| Crystal | Case | Theory | Remark | Result |
|---|---|---|---|---|
| amorphous InGaZnO4 | Ga atom (with a share of the trapped electrons; neighbours O at 1.81, 1.83 and 1.96 Å; nearest metal Ga at 2.60 Å; 1.56 Å from the defect) at an O vacancy (charge 0; the missing O was bonded to 2 Ga and 1 Zn; nearest metals Ga at 1.6 Å, Ga at 1.6 Å, Zn at 2.0 Å, Zn at 3.8 Å and In at 3.8 Å) | r2SCAN | not checked against measurements; a learned potential made the glass; with the core hole its sign may differ | Ga 1s XPS binding energy shift (initial-state approximation) referenced to the mean of all Ga sites in the defect-free film 0.38 eV; initial-state Ga 1s core-level shift (CLS) from the same atom's binding energy in the pristine structure 0.46 eV |
| otherwise H-covered Si(110) | band of the Si-H stretch of SiH3 bonded to Si (one mode per cell) at the reacting site before the step SiH3* → SiH* + H2(g) (at two bonded surface atoms (Si-SiH3 and Si-H)), 1.3 nm² cell | r2SCAN+rVV10 | - | mean bond distance of the stretching bonds 1.480 Å; interatomic force constant along the bond axis, from the Cartesian Hessian 17.0 eV/Å² |
| amorphous Si3N4 surface with 4.3 NH2 nm⁻² and 4.3 NH nm⁻² | reaction [C3H4F3S]* + MoO2Cl2 → Cl* + [C3H4F3S]MoO2Cl at a full inhibitor layer of CF3C2H4SH (bound by CF3C2H4SH + NH2* → C3H4SF3* + NH3; 3.4 per nm²), less one molecule per cell,, 1.16 nm² cell | HSE06-D3(BJ)//r2SCAN+rVV10 | not checked against measurements; its edge-sharing tetrahedra may be unusually reactive; one patch of a glass that a learned potential made; the by-product is still bonded; the reference layer relaxed to a lower form; the slab has a lower form | ΔE_rxn from separated reactants to the byproduct-bound intermediate 0.45 eV |
| gas-phase dissociative ionization e⁻ + Ni(iPr-amd) → Ni⁺ + iPr-amd + 2 e⁻ | iPr-amd: N,N'-diisopropylacetamidinato | r2SCAN-D4//ωB97X-D3(BJ) | not checked against measurements | thermodynamic energy threshold E_thr at 0 K 11.48 eV |
| SiH4 adsorbed on the bare (111) facet of Cu | coverage 1.14 per nm², intact | r2SCAN+rVV10 | this method missed its lab check | E_slab+ads − E_slab − E_ads,free -0.60 eV |
| amorphous oxide of In and Ga in the atomic ratio 1:1 | In atom (neighbours O at 2.02, 2.11, 2.13, 2.16 and 2.22 Å; nearest metal In at 3.12 Å; 2.3 Å from the defect) at an O vacancy (charge +1; the missing O was bonded to 3 In and 1 Ga; nearest metals Ga at 1.8 Å, In at 2.3 Å, In at 2.6 Å, In at 2.7 Å and Ga at 3.6 Å) | LAK on r2SCAN geometries | a learned potential made the glass; this form is never the stable one in HSE06 | local s spin magnetization inside the PAW sphere 0.005 electrons; p-electron spin moment of the atom within its PAW sphere 0.006 electrons; d spin density integrated over the atom's PAW sphere 0.007 electrons |
| a-In–Ga–Zn–O with cation ratio In:Ga:Zn = 4:1:1 | O atom (bonded to 2 In, 1 Ga and 1 Zn; to 3 In and 1 Ga without the defect; 2.42 Å from the defect) at an O vacancy (charge +2; the missing O was bonded to 2 In and 2 Ga; nearest metals Ga at 2.2 Å, In at 2.3 Å, In at 2.5 Å, Ga at 2.8 Å and Zn at 3.3 Å) | r2SCAN | not checked against measurements; a learned potential made the glass; includes a lasting rearrangement of the glass; without the cell's charged background, about 0.2 eV higher per unit of positive charge; with the core hole its sign may differ | O 1s XPS binding energy shift (initial-state approximation) referenced to the mean of all O sites in the defect-free film 0.55 eV; initial-state O 1s core-level shift (CLS) from the same atom's binding energy in the pristine structure 0.68 eV |
| amorphous SiC:H with a hydrogen content of 42 at.% (simulation cell Si40C44H60) | reaction Si-C + H2O → Si-OH + H-C of one molecule with one Si-C bond, at one 1.86 Å bond picked as typical, with the attacked Si bonded to 1 H and 3 C, and the leaving C to 4 Si at angles of 95°, 104° and 109° to the bond | rev-vdW-DF2 on r2SCAN+rVV10 geometries | barely checked against measurements; the glass is a bond-switching model; probably about 0.2 eV too low, to judge by coupled cluster on molecules | ETS (vs. free gas + empty glass) 2.37 eV; activation energy relative to the molecule's lowest-energy state next to the bond 2.54 eV |
| free-standing (100) slab of polar orthorhombic (Pca21) Hf0.5Zr0.5O2 with 6 cation layers | polar axis c, Hf and Zr in alternate planes, 1×2 cell, bare, doped with 2 Y for Hf and 1 O vacancy per 51 Å² cell, dopants in the middle layers | one-shot HSE06 on r2SCAN+rVV10 orbitals and geometries | not checked against measurements; the doped film is only metastable; the k-mesh can miss a band edge | ionisation energy (face with the higher vacuum level before doping) 8.17 eV; ionisation energy (face with the lower vacuum level before doping) 8.42 eV; electron affinity (face with the higher vacuum level before doping) 2.92 eV; electron affinity (face with the lower vacuum level before doping) 3.17 eV; calculated band gap Eg (counting any surface states) 5.25 eV |
| lone Ru adatom on two epitaxial Ta monolayers strained to the in-plane lattice of the underlying W(110) | - | RPBE | the same calculation in r2SCAN+rVV10 missed its lab check on metal adatoms; the added element's arrangement is assumed | adatom adsorption energy, E_ads = E(slab+atom) − E(slab) − E(atom) -6.149 eV |
| amorphous oxide of In and Zn in the atomic ratio 1:3 | Zn atom (bonded to 3 O; to 4 O without the defect; 2.39 Å from the defect) at an O vacancy holding one H (charge +1; as H on metal; the missing O was bonded to 4 Zn; nearest metals Zn at 1.7 Å, Zn at 2.0 Å, Zn at 2.4 Å, Zn at 2.6 Å and Zn at 3.4 Å) | r2SCAN | not checked against measurements; a learned potential made the glass; includes a lasting rearrangement of the glass; without the cell's charged background, about 0.2 eV higher per unit of positive charge; with the core hole its sign may differ | Zn 1s XPS binding energy shift (initial-state approximation) referenced to the mean of all Zn sites in the defect-free film 0.67 eV; initial-state Zn 1s core-level shift (CLS) from the same atom's binding energy in the pristine structure 0.81 eV |
| HfCl4 adsorbed on α-cristobalite SiO2(101) with 4.9 Si-H per nm² | coverage 0.61 per nm², intact | RPA@PBEsol//r2SCAN+rVV10 | not checked against measurements | E_slab+ads − E_slab − E_ads,free -0.29 eV |
| gaseous Zn(EtCp)2 | name: bis(ethylcyclopentadienyl)zinc | binary-encounter-Bethe (BEB) theory on Hartree-Fock orbitals with an ωB97M-V threshold | not checked against measurements | kiz (Maxwellian, Te = 2 eV) 1.7e-15 m³/s; kiz (Maxwellian, Te = 3 eV) 9.9e-15 m³/s; kiz (Maxwellian, Te = 5 eV) 5.2e-14 m³/s; kiz (Maxwellian, Te = 10 eV) 2.5e-13 m³/s |
| SiO* + * → O* + Si* on Al/Co-terminated CoAl(110), with * a surface site | - | harmonic transition-state theory on optB88-vdW//rev-vdW-DF2 | the same calculation in rev-vdW-DF2 missed its lab check on barriers | 200 °C forward rate constant, log10(k/s⁻¹) 9.1; 300 °C forward rate constant, log10(k/s⁻¹) 9.7; 400 °C forward rate constant, log10(k/s⁻¹) 10.2; log10 kb (s⁻¹ per site, unit coverages) at 300 °C 9.3; log10 of the reactive sticking coefficient at 300 °C 0.0 |
| nickel interstitial in methylated silica glass (SiCOH) with two methyls per three silicon atoms | mean over cells' lowest sites | PBEsol on r2SCAN geometries | not checked against measurements; the glass is a bond-switching model | (2+/+) thermodynamic transition level above the valence band edge 0.43 eV; (+/0) thermodynamic transition level above the valence band edge 2.54 eV |
| Si-O bond scission in Si(OH)3-OZr(OH)3 (Zr silicate cluster model) by aqueous F⁻ | 3 further explicit waters, etchant at 1 mol/L, associative path | r2SCAN-D4/SMD//B3LYP-D4 | this method missed its lab check; the change with temperature is unreliable; the metal has fewer neighbors than in many solids, so may react far more easily than its film; the metal may hold too few waters; forms with a further bridge, which can be much lower, were left out | log10 of the pseudo-first-order Eyring rate constant per bond in s⁻¹ at 80 °C and 1 mol/L etchant 2.0 |
| 5-atom Mo cluster on the Co(0001) surface | lowest flat-lying form | RPBE | - | shortest intracluster Mo–Mo distance 2.25 Å; minimum distance to surface Co atoms 2.42 Å; cluster charge by Bader (QTAIM) partitioning 0.88 e; total Hirshfeld spin moment of the cluster 0.3 μ_B; energy to detach the cluster from the support with its shape held frozen (positive if bound) 11.37 eV |
| CH3CH2CH3 on Rh(111) | - | r2SCAN+rVV10//rev-vdW-DF2 | the same calculation in rev-vdW-DF2 missed its lab check; the slab's lower magnetic state isn't used | chemisorption or physisorption energy (negative if bound) -0.58 eV; E_f (vs. CH4(g), H2(g)) 0.93 eV |
| gaseous GeH3F⁺ | doublet, rearranged, cation of: fluorogermane | ωB97X-D3(BJ) | - | shortest Ge–H distance 1.538 Å; distance between Ge and F 2.105 Å |
| an O vacancy holding one H in amorphous In-Zn oxide (In:Zn = 1:2) | mean over 6 sites with 2 In + 2 Zn around the site | HSE06 | a learned potential made the glass; not checked against measurements; leaves out levels buried in the valence band; some of its traps are shallow in r2SCAN, and may ionise in a larger cell | occupied KS defect level relative to the CBM, charge state -1 -0.08 eV |
| amorphous In2O3 (a-In2O3) | O atom (neighbours In at 2.11 Å (which has 5 O), In at 2.11 Å (5 O), In at 2.15 Å (5 O), In at 2.30 Å (5 O)), defect-free, quenched sample 3, 1 eV broadening, energy scale calibrated to ZnO's measured peak | LAK with a full core hole on r2SCAN geometries | such values missed their lab check; a learned potential made the glass | O K-edge XANES onset energy at σ = 0.25 Mb 531.91 eV; O K-edge XAS centroid (528–548 eV) 538.43 eV; O K-edge XAS peak position (1st of 3 peaks) 533.5 eV; O K-edge absorption peak energy (2nd of 3 peaks) 539.4 eV; O K-edge photoabsorption peak location (no. 3 of 3) 544.4 eV |
| reaction cyclo[CH(Si)CHCHCHCH]* → (Cp)* + Si* on Si-terminated Mo3Si(110) | - | optB88-vdW//rev-vdW-DF2 | not checked against measurements | surface reaction energy ΔE, each adsorbate in its own cell -0.33 eV |
| EtCOOH adsorbed on bare NiSi(010), in the setting Pnma, whose b is the shortest axis | coverage 0.89 per nm², reacted: split into C3H5O (on Ni and Si) and OH (on Si), 1 C-O bond opened | r2SCAN+rVV10 | not checked against measurements; the thin slab distorts; the surface is metastable, as it has a lower form; other products may be lower | energy of reactive adsorption from the gas phase, negative for exothermic adsorption -2.87 eV |
| the aqueous reaction HF + Hf(OH)3(OAl(OH)2(H2O)) → Al(OH)3(H2O) + HfF(OH)3 | undissociated molecules at 1 mol/L in pure water, no explicit solvent | ωB97M-V/SMD//B3LYP-D4 | checked against only a few measurements; the continuum hydrates HF too weakly | free-energy change ΔG from reactants to products at 25 °C -42.3 kJ mol⁻¹; ΔrE (electronic) -20.5 kJ mol⁻¹ |